DFT results

compound, symmetry, functional, remark, E_f [eV atom⁻¹]
La₄SbAs₃, Pm3̄m, PET-OMAD-S (machine-learned potential), -, -1.27
Co3RuGeSi3, R3, PBEsol, -, -0.57
MgCd3S4, P-43m, WC, -, -0.86
Ag₆Si, C2/m, PBEsol, -, 0.05
WTa2VC3, R3m, vdW-DF-cx, doubtful: it includes the strain energy of another functional's geometry, -0.51
La₂PdIrGa₄, Amm2, PBEsol, -, -0.74
Sn₄AsIBr₄, Cm, r2SCAN, -, -0.63
Sr₂Fe₃O₅, Cmmm, BEEF-vdW, -, -1.78
PtO₂F₂, P1̄, rVV10, -, -0.82
MgCdZn2Te4, P-42m, r2SCAN, -, -0.67
Sn₅GeSi₄, Imm2, r2SCAN, -, 0.12
ScGa₂AlN₄, Pmm2, SevenNet-l3i5 (machine-learned potential), -, -0.98